Calculated properties

Compound	Symmetry	Case	Theory	Remark	Theoretical band gap [eV]
La2FeAlO6	I4/m	+1.5% biaxial strain in the (001) plane	PBEsol+DMFT	not the ground state	3.10